We ran PBEsol ΔSCF on r²SCAN geometries on interstitial H next to interstitial H in monoclinic HfO2 [P21/c] (charge 0, atom: Hf with 2 H at 2.03 to 2.09 Å and 7 O at 2.07 to 2.25 Å, 2.0 Å from the defect) (remark: such values missed their lab check, which had only other elements; the frozen core may make Hf's shifts 10 to 20% too large) and found that its EB(Hf 4f) − EB(Hf 4f, perfect crystal) is -0.03 eV.